DFT results

PbCd$_5$S$_3$Se$_3$ in Cm, neutral Se self-interstitial (Se$_{i}$), 36-atom simulation cell; PBEsol; computed E$_{gap}$ (HOMO-LUMO): 0.838 eV